1. zinc-blende GaSb [F-43m]: DFT (r2SCAN) (remark: doubtful) Poisson's ratio (Hill average) 0.233, Vickers hardness (empirical estimate) 5.251 GPa, transverse speed of sound in a polycrystal 2.511 km/s [measured: Poisson's ratio = 0.31 (zincblende), Knoop hardness = 4.48 GPa (sphalerite, varies by 0.27 GPa with indenter orientation), transverse speed of sound = 2.52 km/s]
2. TiHf3Eu4O12 [#123]: PBE+U net moment 1.4 μB per atom
3. TaNb3O8 [Pmmm], +2% biaxial strain in the (010) plane, other dimensions held: WC density of states within about 0.4 eV of the Fermi level 0.507 states/eV per atom
4. BaZrO3 [I4/mcm], -1.5% uniaxial strain along [001], other dimensions held: SevenNet-0 (machine-learned potential) lowest optical phonon at the zone centre (negative if imaginary) -50.05 cm⁻¹
5. Ti4CN3 [Cmmm], +1% biaxial strain in the (001) plane: DFT (PBEsol) calculated band gap 0.0 eV
6. Zn2PdTi [#123]: DFT (r2SCAN) density of states within about 0.2 eV of the Fermi level 0.737 states/eV per atom, mean Fermi velocity 3.625 10⁵ m/s
7. Ge3HfSn2O9 [#99]: DFT (r2SCAN) mean electron mass 0.49 electron masses
8. rhombohedral Sb [R-3m], +1.2% uniaxial strain along [0001]: SCAN (remark: doubtful: the k-mesh, or the interpolation on it, may be too coarse) density of states within about 0.2 eV of the Fermi level 0.077 states/eV per atom
9. RuZrPb2O6 [#225]: DFT (PBEsol) volume 13 Å³ per atom
10. WSeTe [P-6m2], +1% biaxial strain in the (0001) plane: DFT-LDA (remark: doubtful: the gap is so narrow that the bands may be crossed or inverted) calculated band gap 0.1 eV
11. ZnCd2S2Se [#156]: DFT (PBE) lattice constant a 4.130 Å, lattice constant c 10.25 Å, density 4.750 g/cm³, mean distance to the nearest neighbour 2.511 Å, shortest distance from Zn to its first shell of neighbours 2.472 Å, longest distance from Zn to its first shell of neighbours 2.473 Å
12. PdSeS [Pca21], +3% biaxial strain in the (010) plane, other dimensions held: rev-vdW-DF2 mean in-plane stress, positive in tension 5.584 GPa
13. GaIn3TeSe3 [#156], +2% [11-20] uniaxial strain, lateral dimensions fixed: PBE0 calculated smallest direct gap 1.481 eV
14. Lu6ZnGeC2 [P4/mmm]: PET-MAD-S 1.6 (machine-learned potential) bulk modulus 104 GPa
15. NbTaLi2O6 [#146]: DFT (PBEsol) hole mass (harmonic mean over directions) 2.086 m_e
16. HfW2N3 [I4/mmm]: DFT (r2SCAN) density 14.96 g/cm³, mean distance to the nearest neighbour 2.125 Å, lattice constant a 3.116 Å, lattice constant c 13.44 Å, mean distance from the Hf site to its 6 nearest neighbours 2.182 Å
17. SiZrO4 [#115], at 3 GPa: B3LYP calculated smallest direct gap 4.413 eV
18. NiCo8Ti2Ta [#25]: DFT (PBEsol) (remark: doubtful: it includes the strain energy of another functional's geometry) energy of formation -0.3 eV per atom
19. Pt2Ga3 [P-3m1]: DFT (PBE) density of states within about 0.2 eV of the Fermi level 0.228 states/eV per atom
20. MnCdSSe [#8], -1% (001) biaxial strain: optB88-vdW net moment 1.2 μB per atom
21. ZnCdTe2 [#8], ε_biax = +3% in the (001) plane, all other strains zero: MACE-MPA-0+D3(BJ) (machine-learned potential) energy relative to the unstrained cell 16.24 meV/atom, mean in-plane stress, positive in tension 2.543 GPa
22. Mo3W5 [#155]: PET-OMat-S (machine-learned potential) bulk modulus 261 GPa
23. Ni2GeSi [#6]: PET-OMat-S (machine-learned potential) bulk modulus 148 GPa
24. PdPtNb2Si2 [#31], +2% (001) biaxial strain: PET-OMat-S (machine-learned potential) volume 16 Å³ per atom
25. TaTiO4 [#30], in the ScTaO4 lattice: DFT (PBEsol) net moment 0.2 μB per atom
26. VHfSe4 [#164]: DFT (r2SCAN) density of states within about 0.4 eV of the Fermi level 0.399 states/eV per atom, spin polarisation near the Fermi level 68.46 %, largest spin moment on one atom 1.435 μB
27. Cu3HgC [Pm-3m]: optB88-vdW density of states within about 0.2 eV of the Fermi level 0.286 states/eV per atom
28. Ni2PdPtSi4 [#6], +2% (010) biaxial strain: WC calculated band gap 0.0 eV
29. TiSiO4 (titanium orthosilicate) [#51], +2.25% (001) biaxial strain: DFT (PBE) (remark: doubtful) hole mass (harmonic mean over directions) 1.354 m_e
30. Zn2CdMg3Se6 [#156]: revPBE mean electron mass 0.14 electron masses
31. ZrCaCSe [#156]: DFT (PBE) lowest optical phonon at the zone centre (negative if imaginary) 103.1 cm⁻¹
32. Pd2NCl [P42]: DFT (PBE) density of states within about 0.4 eV of the Fermi level 0.551 states/eV per atom